{"compound": "amorphous GaZnO_x (Ga/Zn = 1/5)", "system": "Zn atom (bonded to 4 O at 1.92 to 2.03 Å), sample 6, generated by quenching, no defect introduced", "method": "DFT-r2SCAN", "remark": "such values missed their lab check; a learned potential made the glass", "electric quadrupole interaction constant C_Q(⁶⁷Zn) [MHz]": 11.0, "EFG asymmetry parameter η": 0.74}
{"compound": "amorphous Ga-Zn oxide (Ga:Zn = 1:2)", "system": "Zn atom (bonded to 4 O; 3.65 Å from the defect) at an O vacancy (charge +2; the missing O was bonded to 4 Zn; nearest metals Zn at 2.2 Å, Zn at 2.6 Å, Zn at 2.8 Å, Ga at 3.1 Å and Zn at 3.3 Å)", "method": "LAK on r2SCAN geometries", "remark": "such values missed their lab check; a learned potential made the glass; includes a lasting rearrangement of the glass", "electric quadrupole interaction constant C_Q(⁶⁷Zn) [MHz]": 25.6}
{"compound": "amorphous In-Ga-Zn oxide (In:Ga:Zn = 1:1:2)", "system": "Zn atom (bonded to 4 O; 2.91 Å from the defect) at interstitial H (charge -1; as a hydroxyl; nearest metals Ga at 2.3 Å, Ga at 2.4 Å, In at 2.8 Å, In at 2.8 Å and Zn at 2.9 Å)", "method": "HSE06 on r2SCAN geometries", "remark": "such values missed their lab check; a learned potential made the glass; it may ionize in a larger cell; metals trap two of the electrons, and in HSE06 such forms are almost never as stable as charge +1; includes a lasting rearrangement of the glass", "electric quadrupole interaction constant C_Q(⁶⁷Zn) [MHz]": -23.4}
{"compound": "amorphous InGaZnO_x (In/Ga/Zn molar ratio 1/2/1)", "system": "Zn atom (bonded to 4 O at 1.88 to 2.11 Å), sample 8, generated by quenching, no defect introduced", "method": "HSE06 on r2SCAN geometries", "remark": "such values missed their lab check; a learned potential made the glass; the sign means little, as η is near 1", "electric quadrupole interaction constant C_Q(⁶⁷Zn) [MHz]": 24.3}
{"compound": "amorphous InGaZnO_x (In/Ga/Zn molar ratio 10/1/1)", "system": "Zn atom (bonded to 5 O; to 4 O without the defect; 3.37 Å from the defect) at an O vacancy holding two H (charge 0; as two H on metals; the missing O was bonded to 3 In and 1 Ga; nearest metals Ga at 1.8 Å, In at 2.3 Å, In at 2.4 Å, In at 2.5 Å and In at 3.6 Å)", "method": "DFT-r2SCAN", "remark": "such values missed their lab check; a learned potential made the glass; includes a lasting rearrangement of the glass", "electric quadrupole interaction constant C_Q(⁶⁷Zn) [MHz]": 12.6, "EFG asymmetry parameter η": 0.87}
{"compound": "amorphous InZnO_x (In/Zn = 1/5)", "system": "Zn atom (bonded to 4 O at 1.98 to 2.04 Å), sample 3, generated by quenching, no defect introduced", "method": "DFT-r2SCAN", "remark": "such values missed their lab check; a learned potential made the glass", "electric quadrupole interaction constant C_Q(⁶⁷Zn) [MHz]": 21.8, "EFG asymmetry parameter η": 0.63}
{"compound": "amorphous InGaZnO_x (In/Ga/Zn molar ratio 2/1/3)", "system": "Zn atom (bonded to 4 O; 3.93 Å from the defect) at two interstitial H from a split H2 (charge 0; as one H on metal and a hydroxyl; the metals nearest to either H are Zn at 1.7 Å, Zn at 1.8 Å, Zn at 2.2 Å, In at 2.6 Å and In at 2.8 Å)", "method": "HSE06 on r2SCAN geometries", "remark": "such values missed their lab check; a learned potential made the glass", "electric quadrupole interaction constant C_Q(⁶⁷Zn) [MHz]": 23.6}
{"compound": "amorphous InGaZnO_x (In/Ga/Zn molar ratio 2/1/1)", "system": "Zn atom (bonded to 4 O at 1.91 to 2.04 Å), sample 8, generated by quenching, no defect introduced", "method": "DFT-r2SCAN", "remark": "such values missed their lab check; a learned potential made the glass", "electric quadrupole interaction constant C_Q(⁶⁷Zn) [MHz]": 13.7, "EFG asymmetry parameter η": 0.30}
{"compound": "amorphous InGaZnO_x (In/Ga/Zn molar ratio 5/1/6)", "system": "Zn atom (bonded to 4 O at 1.93 to 2.04 Å), sample 5, generated by quenching, no defect introduced", "method": "HSE06 on r2SCAN geometries", "remark": "such values missed their lab check; a learned potential made the glass", "electric quadrupole interaction constant C_Q(⁶⁷Zn) [MHz]": -16.3}
{"compound": "amorphous In-Zn oxide (In:Zn = 1:3)", "system": "Zn atom (bonded to 3 O; to 4 O without the defect; 1.48 Å from the defect) at an O vacancy with one H 3.9 Å away (charge -1; as H on metal; the missing O was bonded to 1 In and 3 Zn; the metals nearest to the vacant site are Zn at 1.5 Å, Zn at 1.7 Å, Zn at 1.8 Å, Zn at 2.6 Å and Zn at 2.9 Å)", "method": "HSE06 on r2SCAN geometries", "remark": "such values missed their lab check; a learned potential made the glass; metals trap two of the electrons, and in HSE06 such forms are almost never as stable as charge +1", "electric quadrupole interaction constant C_Q(⁶⁷Zn) [MHz]": 14.8}
{"compound": "amorphous In-Ga-Zn oxide (In:Ga:Zn = 1:3:6)", "system": "Zn atom (neighbours O at 1.97, 2.02 and 2.10 Å; H at 1.68 Å; nearest metal Ga at 3.01 Å; 1.68 Å from the defect) at interstitial H (charge -1; as H on metal; nearest metals Zn at 1.7 Å, Ga at 1.9 Å, Ga at 2.8 Å, In at 2.8 Å and Zn at 2.9 Å)", "method": "DFT-r2SCAN", "remark": "such values missed their lab check; a learned potential made the glass; usually not the lowest form at this charge", "electric quadrupole interaction constant C_Q(⁶⁷Zn) [MHz]": 20.6, "EFG asymmetry parameter η": 0.79}
{"compound": "amorphous Ga-Zn oxide (Ga:Zn = 2:1)", "system": "Zn atom (with a share of the trapped electrons; neighbours O at 1.99, 2.02 and 2.26 Å; nearest metal Ga at 2.41 Å; 2.09 Å from the defect) at an O vacancy (charge 0; the missing O was bonded to 2 Ga and 2 Zn; nearest metals Zn at 2.1 Å, Ga at 2.2 Å, Ga at 2.2 Å, Zn at 2.3 Å and Ga at 3.5 Å)", "method": "DFT-r2SCAN", "remark": "such values missed their lab check; a learned potential made the glass", "electric quadrupole interaction constant C_Q(⁶⁷Zn) [MHz]": 22.5, "EFG asymmetry parameter η": 0.30}